Calculated properties

compound & symmetry & functional & surface energy [J/m²] \\
\hline
KNa₃Ta₄Si₈O₂₈(001) surface & P1, triclinic & r2SCAN meta-GGA & 0.97 \\
W₂ReC₃(202̄1) surface & P6₃/mmc, hexagonal & r2SCAN meta-GGA & 3.55 \\